Simulation summary

Crystal & Case & Method & Remark & Result \\
\hline
gaseous BHCl2 & name: dichloroborane & r²SCAN-D4//ωB97X-D3(BJ) & this method's mean absolute error is over its lab check's limit & IP_vert 11.42 eV \\
H2O2 on 4H-polytype SiC(0001) whose top Si atoms each carry one H & intact molecule, surface coverage 1.02 nm^-2 & r²SCAN+rVV10 & at best metastable, as a reacted form is lower in r2SCAN+rVV10 & nearest nonbonded approach of adsorbate H to surface H 2.02 Å; largest change in O-H bond length on adsorption 0.004 Å; largest change in oxygen-oxygen bond length on adsorption -0.001 Å \\
Pt_Mo–H_ad defect pair in a free-standing trigonal-prismatic (2H) MoS2 monolayer & - & HSE06 & a hybrid suits the metal reservoir poorly; a lower bound, as the guest's own compounds aren't counted; not checked against measurements & formation energy when neutral (Mo-rich, with Pt from fcc Pt and H from H2 gas) 4.44 eV; formation energy when neutral (S-rich, with Pt from fcc Pt and H from H2 gas) 1.52 eV \\
H_i defect in amorphous In-Zn oxide, cation ratio In:Zn = 1:1 & average over sites & HSE06 + transition-state theory with r²SCAN prefactors & a learned potential made the glass; not checked against measurements & log10 of the proton hop rate (s⁻¹) to another O, lowest-barrier hop, charge state +1, 100 °C 4.5; log10 of the proton hop rate (s⁻¹) to another O, lowest-barrier hop, charge state +1, 250 °C 6.9; log10 of the proton hop rate (s⁻¹) to another O, lowest-barrier hop, charge state +1, 400 °C 8.1 \\